Calculated properties

formula	space group	case	functional	remark	result	experiment
tetragonal lead titanate (PbTiO₃)	P4mm, tetragonal	-	GW (G₀W₀@PBEsol)	-	calculated band gap Eg 3.54 eV	-
Si4CSn3	Pm	+3% uniaxial strain along [010]	DFT-PBEsol	-	volume per atom 21.8 Å3/atom	-
hexagonal chromium arsenide (CrAs)	P6₃/mmc, hexagonal	-	WC	-	calculated band gap Eg 0.00 eV	CrAs (MnP type, Pnma): band gap 0 eV (a metal, no gap)
cubic sodium manganese trifluoride (NaMnF₃)	Pm3̄m, cubic	-	DFT (LDA)	not the ground state	magnetic moment per atom 1.00 Bohr magnetons per atom	-
tetragonal zirconium chromium nitride ZrCrN₂	P4/mmm, tetragonal	-	DFT-r2SCAN	-	density of states N(E) averaged over approximately EF ± 0.2 eV 0.322 states/eV per atom; average Fermi velocity 6.010 10⁵ m/s; spin polarization near EF 39.42 %; maximum atom-resolved spin moment 2.752 Bohr magnetons	-
cubic KLaZrRuO₆	F4̄3m, cubic	-	DFT-r2SCAN	-	magnetic moment per atom 0.20 Bohr magnetons per atom	-
zirconium diselenide (ZrSe₂)	-	freestanding sheet	optB88-vdW	-	ionization potential (IP) 5.83 eV	-
Ga4AlAs4Sb	Imm2	-	PET-MAD-S 1.6 (machine-learned potential)	-	volume per atom 24.0 Å3/atom	-
tetragonal ordered Ba₀.₅Sr₀.₅ZrO₃	P4/mmm, tetragonal	uniaxial [100] strain of -0.8%	DFT-PBE	-	electron band mass 0.47 m_e	-
WSSe	-	freestanding sheet, +2.4% in-plane biaxial strain	DFT-PBE	without LO-TO splitting	top zone-centre optical mode 400 cm-1	-
cubic SnTiO₃	-	-	GLLB-SC	-	calculated Eg (direct) 2.168 eV	-
orthorhombic thallium gallium aluminum phosphide TlGaAlP₃	Imm2, orthorhombic	-	DFT-PBE	-	hole conductivity effective mass (directional harmonic mean) 0.153 m_e	-